{"formula": "antiparallel bilayer of MoGe2N4 in AbBcBbA CbBaBbC stacking", "case": "stacking notation starts at the bottom, capitals mark anions", "xc": "LDA", "remark": "not checked against measurements", "ΔE vs. AbBcBbA BaAcAaB stacking [meV per unit cell]": 46.79, "van der Waals gap (distance between facing atomic planes) [Å]": 3.022, "interlayer shear phonon frequency with the layers treated as rigid [1/cm]": 7.9, "interlayer breathing mode of rigid layers [1/cm]": 20.8}
{"formula": "bare β-Ga2O3(010)", "case": "ordered monolayer of the amine C10H6F17N (R-NH2 → RNH2*, R = 1H,1H,2H,2H-perfluorodecyl), 2.91 molecules per nm², 2 per cell", "xc": "rev-vdW-DF2", "remark": "this kind of calculation missed its lab check; such changes were mostly too negative", "work function shift ΔΦ on coating (vacuum-level step, excluding band bending) [eV]": -1.35}
{"formula": "ZrSi2", "sg": "Cmcm", "case": "Ir migration by the vacancy mechanism, on Zr's site, paired with a vacancy of Zr, axes c < a < b", "xc": "r2SCAN", "remark": "this method missed its lab check; an upper bound", "diffusion activation energy at constant vacancy concentration [eV]": 3.44}
{"formula": "pristine Ru(0001)", "case": "C atom (bonded to 2 H and 2 C, and to Ru of the surface) of intact adsorbed CpH, θ = 0.99 nm⁻²", "xc": "PBEsol ΔSCF on r2SCAN+rVV10 geometries", "remark": "its lab check passed, but had no case like this", "C 1s binding energy (referenced to the Fermi level, calibrated to one measured line) [eV]": 284.80}
{"formula": "zinc-blende GaAs", "sg": "F-43m", "case": "gallium–gallium complex (GaAs–GaAs), charge 0, spin 1, about Cs symmetry, nucleus: Ga with 3 As at 2.44 to 2.45 Å and 1 Ga at 2.57 Å, 2.57 Å from the atom with the most spin, mean of 2 alike", "xc": "DD-PBE0 on HSE06 geometries", "remark": "the ground state is unsure", "Voronoi atomic spin population ρ [electrons]": 0.196}
{"formula": "protonolysis reaction SiHF2N(CH3)2(g) + HF(g) → SiF3N(CH3)2(g) + H2(g)", "xc": "PBE0-D3(BJ)//ωB97X-D3(BJ)", "heat of reaction ΔH at 298 K [kJ mol⁻¹]": -134.3}
{"formula": "amorphous In-Ga-O with In:Ga = 1:2", "case": "O atom (bonded to 1 In and 3 Ga; 2.75 Å from the defect) at an O vacancy holding two H (charge +2; as one H on metal and a hydroxyl; the missing O was bonded to 2 In and 1 Ga; nearest metals Ga at 1.9 Å, In at 2.7 Å, Ga at 3.0 Å, Ga at 3.2 Å and In at 3.4 Å)", "xc": "HSE06 on r2SCAN geometries", "remark": "such values missed their lab check; a learned potential made the glass", "¹⁷O quadrupolar coupling constant C_Q [MHz]": 2.27}
{"formula": "NH3-aided breaking of the Si-H bond of Si(OH)3-H by H2O under aqueous conditions", "case": "3 additional explicit water molecules, 1 M etchant, associative mechanism", "xc": "LC-ωPBE-D3(BJ)/SMD//B3LYP-D4", "remark": "this method missed its lab check; the change with temperature is unreliable", "base-10 logarithm of the per-bond Eyring rate in s⁻¹ at 80 °C and an etchant concentration of 1 mol L⁻¹": -0.3}
{"formula": "InGaZnO4", "sg": "P2/m", "case": "W on In's site next to interstitial O, with its cations ordered, on the In site with 6 O neighbours at a mean 2.19 Å, net spin 0 μB at charge +1 and 1 μB at charge 0, in a metastable form at charge +1", "xc": "r2SCAN + one-dimensional multiphonon theory with HSE06 coupling", "remark": "one charge would lose its carrier to a band; other routes probably dominate; such values missed their lab check badly, and real capture can be far faster", "direct non-radiative multiphonon capture cross-section for electrons at 300 K, defect initially in charge state +1 [cm²]": 8.2e-19, "direct multiphonon-emission cross section for valence-band hole capture at 300 K, q = 0 [cm²]": 3.5e-21}
{"formula": "the gas-phase protolysis TaBr3F2 + HF → TaBr2F3 + HBr", "xc": "ωB97M-V//ωB97X-D3(BJ)", "remark": "this method missed its lab check on transition metals' reaction enthalpies", "heat of reaction ΔH at 298 K [kJ mol⁻¹]": -34.9, "Gibbs free energy of the products relative to the reactants at 100 °C and 1 bar [kJ mol⁻¹]": -40.8, "Gibbs free energy of the products relative to the reactants at 200 °C and 1 bar [kJ mol⁻¹]": -42.5, "Gibbs free energy of the products relative to the reactants at 300 °C and 1 bar [kJ mol⁻¹]": -44.2, "Gibbs free energy of the products relative to the reactants at 400 °C and 1 bar [kJ mol⁻¹]": -45.9}
{"formula": "cyclo[C(CH3)(SiH)CHCHCHCH]* → (MeCp)* + SiH* on the Si-terminated HfSi(210) surface (axes b < c < a)", "xc": "rev-vdW-DF2", "remark": "not checked against measurements", "ΔE_rxn (species adsorbed separately) [eV]": -0.59}
{"formula": "bare monoclinic ZrO2(-111)", "case": "surface O atom (bonded to 2 Zr, and to Si of the adsorbate; 0.1 Å above the adsorbate-free surface's top heavy atom) beside reacted SiMe2Cl2 (split into C2H6ClSi (on O and Zr) and Cl (on Zr)), coverage 0.75 per nm²", "xc": "PBEsol ΔSCF on r2SCAN+rVV10 geometries", "remark": "its lab check passed, but had no case like this; other products may be lower", "O 1s binding energy (referenced to the vacuum level of the adsorbate-free surface, calibrated to one measured line) [eV]": 536.31, "O 1s binding energy shift relative to the substrate peak [eV]": 0.97}